Calculations on an O atom (bonded to 1 In and 3 Zn; 2.83 Å from the defect) at an O vacancy holding one H (charge -1; as H on metal; the missing O was bonded to 3 In and 1 Zn; nearest metals In at 2.2 Å, In at 2.2 Å, Zn at 2.3 Å, In at 2.3 Å and In at 3.1 Å) in amorphous indium zinc oxide with an atomic In:Zn ratio of 1:2 with HSE06 on r2SCAN geometries (remark: such values missed their lab check; a learned potential made the glass; it may ionize in a larger cell; metals trap two of the electrons, and in HSE06 such forms are almost never as stable as charge +1) yield a ¹⁷O quadrupolar coupling constant C_Q of 1.29 MHz.
Calculations on an O atom (neighbours Ga at 1.87 Å (which has 5 O), In at 1.99 Å (5 O), In at 2.17 Å (6 O); 2.56 Å from the defect) at an O vacancy (charge +2; the missing O was bonded to 2 In and 2 Ga; nearest metals In at 2.2 Å, Ga at 2.3 Å, Ga at 2.4 Å, In at 2.7 Å and Ga at 3.3 Å) in amorphous form of InGaZnO$_{4}$ with r2SCAN (remark: such values missed their lab check; a learned potential made the glass) yield a ¹⁷O quadrupolar coupling constant C_Q of 5.19 MHz and a quadrupolar asymmetry of 0.85.
With HSE06 on r2SCAN geometries, we obtain for an O atom (bonded to 1 In and 2 Ga; 3.37 Å from the defect) at an O vacancy (charge 0; the missing O was bonded to 1 In and 2 Ga; nearest metals Ga at 1.6 Å, Ga at 2.1 Å, In at 2.2 Å, Ga at 3.0 Å and Ga at 3.3 Å) in amorphous indium gallium oxide with an atomic In:Ga ratio of 1:5 (remark: such values missed their lab check; a learned potential made the glass) a ¹⁷O quadrupolar coupling constant C_Q of 5.23 MHz.
Calculations on an O atom (bonded to 4 In at 2.06 to 2.36 Å) in amorphous In-Ga oxide (In:Ga = 2:1) (defect-free, quenched sample 3) with LAK on r2SCAN geometries (remark: such values missed their lab check; a learned potential made the glass) yield a ¹⁷O quadrupolar coupling constant C_Q of 2.47 MHz.